## monolayer ZrSe2/Ir(100)
r²SCAN+rVV10 with HSE06 band edges results
remark: the sheet didn't stay whole; this method failed a lab check: a barrier's change between two contacts, against spectra
electron barrier: 0.752 eV
hole barrier: 0.29 eV

## interface between RhGe and AlSb(001)
r²SCAN with HSE06 band edges results
remark: this method failed a lab check: a barrier's change between two contacts on one III–V crystal; this method failed a lab check: a barrier's change between two nitrides or other such compounds on Si or Ge
electron barrier: 0.95 eV
hole barrier: 0.62 eV

## interface between ZrGe2 and BeTe(110)
r²SCAN with HSE06 band edges results
remark: this method failed a lab check: a barrier's change between two contacts on one III–V crystal; this method failed a lab check: a barrier's change between two nitrides or other such compounds on Si or Ge
electron barrier: 1.69 eV
hole barrier: 0.72 eV

## interface between TiGe2 and CdTe(001)
r²SCAN with HSE06 band edges results
remark: this method failed a lab check: a barrier's change between two contacts on one III–V crystal; this method failed a lab check: a barrier's change between two nitrides or other such compounds on Si or Ge
electron barrier: 0.32 eV
hole barrier: 0.92 eV

## NiSi2(110)/Si(110) interface with Pt substituted for Ni, 1.59×10¹⁴ cm⁻²
hybrid DFT (HSE06) results
remark: another sort of site lies lower; an idealized interface; the same calculation in r2SCAN failed its lab check
electron barrier: 0.47 eV
hole barrier: 0.68 eV

## interface between Ru2B3 and AlN(0001)
r²SCAN with HSE06 band edges results
remark: this method failed its lab check
electron barrier: 1.31 eV
hole barrier: 4.30 eV

## oxygen interstitial at the PtSi(001)/Si(001) interface, 0.84×10¹⁴ cm⁻²
hybrid DFT (HSE06) results
remark: another sort of site lies lower; an idealized interface; the same calculation in r2SCAN failed its lab check
electron barrier: 1.05 eV
hole barrier: 0.10 eV

## cubic LaPd3(110) on rhombohedral LaAlO3(11-20)
r²SCAN+rVV10 with HSE06 band edges results
remark: this method failed a lab check: a barrier's change between two metals on one substrate
electron barrier: 1.73 eV
hole barrier: 3.52 eV

## hexagonal Ta2AlC(0001) on monoclinic HfZrO4(001) [ferroelectric hafnia (100)]
r²SCAN+rVV10 with HSE06 band edges results
remark: this method failed a lab check: a barrier's change between two metals on one substrate
electron barrier: 1.19 eV
hole barrier: 4.53 eV

## Ca-terminated orthorhombic perovskite-type CaTiO3(010)–Ag(111) interface
r²SCAN+rVV10 with HSE06 band edges results
electron barrier: 1.47 eV

## interface between NbGe2 and AlN(0001)
r²SCAN with HSE06 band edges results
remark: this method failed its lab check
electron barrier: 2.54 eV
hole barrier: 3.07 eV

## interface between WNi4 and β-Ga2O3(001)
r²SCAN with HSE06 band edges results
remark: this method failed its lab check
electron barrier: 0.85 eV
hole barrier: 3.34 eV

## cubic YPt3(100) on orthorhombic Ca2Sn(001)
r²SCAN+rVV10 with HSE06 band edges results
remark: this method failed a lab check: a barrier's change between two metals on one substrate
electron barrier: 0.52 eV
hole barrier: -0.14 eV

## orthorhombic HfSi2(021) on orthorhombic InVO4(112)
r²SCAN+rVV10 with HSE06 band edges results
remark: this method failed a lab check: a barrier's change between two metals on one substrate
electron barrier: 1.06 eV
hole barrier: 3.58 eV

## interface between Yb and O-terminated diamond(001)
r²SCAN with HSE06 band edges results
remark: this method failed its lab check
electron barrier: 4.62 eV
hole barrier: 0.67 eV

## interface between Ca2In and Si(110)
r²SCAN with HSE06 band edges results
remark: this method failed its lab check
electron barrier: 0.41 eV
hole barrier: 0.70 eV

## Fd-3m MgCu2(100) on I-42d ZnSiAs2(100)
r²SCAN+rVV10 with HSE06 band edges results
remark: this method failed a lab check: a barrier's change between two metals on one substrate
electron barrier: 1.08 eV
hole barrier: 0.61 eV

## interface between NiSi2 and Si(001), with B segregated at the interface
r²SCAN with HSE06 band edges results
remark: this method failed its lab check
electron barrier: 0.67 eV
hole barrier: 0.45 eV

## Al(001) on YOF(0001) (rhombohedral oxyfluoride structure)
r²SCAN+rVV10 with HSE06 band edges results
electron barrier: 2.29 eV

## interface between Ni3Ge and GaP(001)
r²SCAN with HSE06 band edges results
remark: this method failed its lab check
electron barrier: 1.19 eV
hole barrier: 1.04 eV

## monolayer HfS2/Sb(01-12)
r²SCAN+rVV10 with HSE06 band edges results
remark: this method failed a lab check: a barrier's change between two contacts, against spectra
electron barrier: 0.239 eV
hole barrier: 1.814 eV

## interface between VZn3 and F-terminated diamond(001)
r²SCAN with HSE06 band edges results
remark: this method failed its lab check
electron barrier: 1.21 eV
hole barrier: 4.09 eV

## cubic ScAl3(110) on tetragonal SnO2(100)
r²SCAN+rVV10 with HSE06 band edges results
remark: this method failed a lab check: a barrier's change between two metals on one substrate
electron barrier: -0.47 eV
hole barrier: 3.32 eV

## interface between V and InP(110)
r²SCAN with HSE06 band edges results
remark: this method failed a lab check: a barrier's change between two contacts on one III–V crystal; this method failed a lab check: a barrier's change between two nitrides or other such compounds on Si or Ge
electron barrier: 0.28 eV
hole barrier: 1.05 eV